Simulation summary

Q: What does PBE give for a neutral N-site vacancy (site 3 of 6) in Al1 N3 Sc1 Y1 (space group Pm) (24-atom host supercell)?
A: The average nearest-neighbor outward relaxation at the defect site is 0.084 angstrom and the greatest distance moved by any host atom is 0.123 angstrom.

Task: estimate the r2SCAN result for In1 N3 Sc1 Y1(110) surface (space group I4mm) (7.0 Å thick film).
Answer: mean NN distance 2.248 angstrom, vertical distance between the film's topmost and bottommost nuclei 4.841 angstrom and shortest interatomic distance d_min 2.162 angstrom

As measured, the (110) surface of ZnSe (F-43m) has a surface energy of 0.6 J/m² ((110) face, fracture energy, fracture experiments).
Task: estimate the PBE result for the (110) surface of zinc-blende ZnSe (space group F-43m) (6.1 Å film).
Answer: surface energy 0.34 J/m²

Task: estimate the PBEsol+D3 result for a 2D slab of S1 Sb2 Se1 Te1 (space group R3m) (layer count 3) (remark: doubtful).
Answer: electron affinity (EA) 4.39 eV

Q: What does LAK give for LiGaO2 (lithium metagallate) (space group Pna21) (remark: doubtful: it includes the strain energy of another functional's geometry)?
A: The enthalpy of formation is -2.32 eV atom⁻¹.

Q: What does PET-OMat-S (machine-learned potential) give for MnFe2Co2 (space group C2/m) (remark: without LO-TO splitting)?
A: The maximum zone-center phonon frequency (no LO-TO splitting) is 296 cm⁻¹.

Task: estimate the PBE result for Cd5 Mg1 Se1 Te5 (space group Cm).
Answer: hole effective mass mh* harmonically averaged over directions 0.220 m0 and alloy formation enthalpy from the P31m parent compounds Cd6Te5Se and Mg6Te5Se -0.677 meV/atom

Measurements on GaP (F-43m) find an ionisation energy of 5.86 eV.
Task: estimate the HSE06@PBE result for wurtzite gallium monophosphide(11-20) surface (7.7 Å thick film).
Answer: ionization energy 5.97 eV

Q: What does SevenNet-l3i5 (machine-learned potential) give for a neutral Ge vacancy (site 1 of 2) in 4H-Ge (space group P63/mmc) (32-atom cell, from the pure elements)?
A: The E_f is 1.51 eV.

Task: estimate the PBEsol result for Al4 Ni3 (space group C2/m).
Answer: DOS within ~0.2 eV of EF 0.494 states/eV per atom

Task: estimate the PBEsol+D3(BJ) result for Ga1 In3 S2 Se2 (space group P3m1) (remark: doubtful: it includes the strain energy of another functional's geometry).
Answer: alloy formation enthalpy from the P-6m2 parent compounds In2SeS and Ga2SeS 25.39 meV/atom

Q: What does LDA give for the (010) surface of Fe3Co (space group Cmmm) (8.1 Å film)?
A: The net magnetic moment μ is 2.36 Bohr magnetons per atom.

Q: What does optB88-vdW give for a (110) slab of ferrite (elemental iron) (4.0 Å thick film)?
A: The net magnetic moment μ is 2.64 Bohr magnetons per atom.

Task: estimate the RPBE result for Au4 Cr1(110) surface (space group I4/m) (13.8 Å thick film).
Answer: surface energy 1.09 J/m²

Q: What does PBEsol give for Pb2 S1 Se1 (space group P4/mmm)?
A: The highest zone-center phonon frequency of the computed cell is 104.4 cm⁻¹.

Task: estimate the WC result for the (100) surface of PbSn (space group Pmma) (11.9 Å film).
Answer: work function 4.13 eV